Task: estimate the RPBE ΔSCF on r2SCAN+rVV10 geometries result for a surface Rh atom (bonded to 9 Rh, and to In of the adsorbate; level with the adsorbate-free surface's top heavy atom; one of 3 alike) beside reacted InCl3 (split into ClIn (on Rh) and 2 × Cl (on Rh)) on bare Rh(111) surface (coverage 1.01 × 10¹⁴ cm⁻²) (remark: its lab check passed, but had no case like this; other products may be lower).
Answer: Rh 3d5/2 core-electron binding energy (CEBE) from EF on a scale anchored to one measured line 306.82 eV and rhodium 3d5/2 core-electron binding energy shift (ΔCEBE) from the same level in the substrate -0.40 eV